Compound  Case  Theory  Remark  Result
hydroxylated (-111) surface of monoclinic ZrO₂, with 4.5 bridging OH groups per nm²  reaction [C4H9S]* + Hf(NMe2)4 → NMe2* + [C4H9S]Hf(NMe2)3 (Hf(NMe2)4 = tetrakis(dimethylamido)hafnium) at a full inhibitor layer of butanethiol (bound by BuSH + OH* → C4H9S* + H2O; 3.0 per nm²), 1.33 nm² surface unit cell, gas-phase pressure of 10 Pa  transition-state theory on optB88-vdW//r2SCAN+rVV10  not checked against measurements; in the adsorbed product the ligand only bridges to the surface; with estimated vibrations  Arrhenius activation energy of the gaseous product's desorption step, 250 °C 1.43 eV; log10 k_des (k_des in s⁻¹) for the gaseous product at 250 °C 10.7
ferroelectric orthorhombic hafnium dioxide  Hf monovacancy, overall spin moment 0 μB when the defect charge is -2, 1 μB when it is -3, metastable arrangement when it is -3  DD-r2SCAN  a lower electronic state was found; one charge is never the lowest (negative U); one vibration describes it poorly; from an extrapolated curve; such values missed their lab check  Huang–Rhys factor in charge state -3, starting from the geometry of charge state -2 99
regular Si-Si bond with added H near the interface of SiO2 on Si(001)  0.2 Å deep in a-SiO₂, measured from interface 2  HISS  one site in one model; the passivant doesn't stay bonded at the defect; the defect moves or rebonds away from this site; not checked against measurements  passivation reaction energy referenced to molecular H₂ (EF at Si mid-gap, negative = exothermic) 0.83 eV
gas-phase electron–PdOBr collision process yielding the PdO⁺ fragment ion, a neutral Br atom and 2 free electrons  -  PBE0-D3(BJ)//ωB97X-D3(BJ)  not checked against measurements  0 K thermochemical limit for the reaction 11.49 eV
elementary step MoF₅* + * → MoF₄* + F* on Mo₃Si(110) with Si termination  -  RPBE//rev-vdW-DF2  further bonds break past the saddle  ETS − EIS, with the adsorbed reactant as initial state 0.12 eV; transition-state energy referenced to the vapour-phase reactant -1.36 eV
bimolecular gas-phase insertion step SiHCl + SiH(CH₃)₃ → CH₃Si(CH₃)₂SiH₂Cl  -  ωB97X-D3(BJ)  -  first reactant's reacting Si–H bond length 1.49 Å; MBO of the reacting Si–H bond in reactant 1 0.94; Si Hirshfeld charge (first reactant) 0.36 e
cubic zinc(II) selenide  substitutional Na impurity at the Zn site  HSE  not checked against measurements  highest stable defect charge state 0.00 e; lowest stable charge state q -1 e
amorphous InGaZnO4 of low density (5.24 g/cm³)  O atom (neighbours Ga at 1.82 Å (which has 4 O), Ga at 1.85 Å (4 O), Ga at 2.01 Å (4 O); 2.6 Å from the defect) at interstitial H (charge -1; as H on metal; nearest metals Ga at 1.6 Å, In at 2.7 Å, Ga at 2.7 Å, Ga at 2.9 Å and Zn at 2.9 Å)  HSE06 ΔSCF on r2SCAN geometries  not checked against measurements; a learned potential made the glass; usually not the lowest form at this charge; without the cell's charged background, about 0.2 eV higher per unit of positive charge  ΔEB(O 1s) with respect to the pristine-film O average 0.32 eV
Ir(111), with a quarter layer of O in fcc hollows (2×2)  N atom (in C10H28N5Ta; bonded to H, 2 C and Ta) of reacted Ta(NMe2)5 (split into C10H28N5Ta (on Ir and O) and 2 × H (on Ir)), coverage 0.98 per nm²  r2SCAN ΔSCF on r2SCAN+rVV10 geometries  its lab check passed, but had no case like this; other products may be lower  EB(N 1s) (EF = 0, calibrated to one experimental line) 399.39 eV
reaction CO* → C* + O* on Si-terminated hexagonal MoSi2(10-11)  -  harmonic transition-state theory on r2SCAN+rVV10//rev-vdW-DF2  the same calculation in rev-vdW-DF2 missed its lab check on barriers  decadic logarithm of the forward rate coefficient in s⁻¹ at 200 °C 0.7; decadic logarithm of the forward rate coefficient in s⁻¹ at 300 °C 2.6; decadic logarithm of the forward rate coefficient in s⁻¹ at 400 °C 4.0; lg(k_rev/s⁻¹) at 300 °C, site-normalised, unit coverages -5.5; log10 of the reactive sticking coefficient at 300 °C -1.1
gaseous PCl2(NEt2)⁻  doublet, anion of: dichloro(diethylamino)phosphine  ωB97X-D3(BJ)  -  zero-point vibrational energy (ZPVE) 3.871 eV
gaseous Ru(EtCp)Et⁻  doublet, anion of: ethyl(ethylcyclopentadienyl)ruthenium  ωB97M-V//ωB97X-D3(BJ)  -  ΔE_elec (quartet − doublet) 0.57 eV